First-principles data

We ran DFT-r2SCAN on a neutral C vacancy (site 2 of 3) in Ti4VAl2C3 (R3m) (40-atom cell, from the pure elements) and found that its formation energy is 2.55 eV.

We ran PBEsol+SOC on Mg7PdC4 (Fd-3m) (far pair) (remark: doubtful: it includes the strain energy of another functional's geometry) and found that its interaction energy of the pair (negative for attraction) is -0.884 eV.